At the LAK on r²SCAN geometries level, an O atom (bonded to 2 In, 1 Ga and 1 Zn; to 1 In, 1 Ga and 1 Zn without the defect; 3.50 Å from the defect) at interstitial H (charge -1; as a hydroxyl; nearest metals Zn at 2.5 Å, Zn at 2.6 Å, Ga at 2.7 Å, Zn at 2.8 Å and Ga at 3.2 Å) in a-InGaZnO4 cooled at a rate of 3 × 10¹² K/s (remark: such values missed their lab check; a learned potential made the glass; metals trap two of the electrons, and in HSE06 such forms are almost never as stable as charge +1; includes a lasting rearrangement of the glass) shows a ¹⁷O QCC (C_Q) of 1.22 MHz.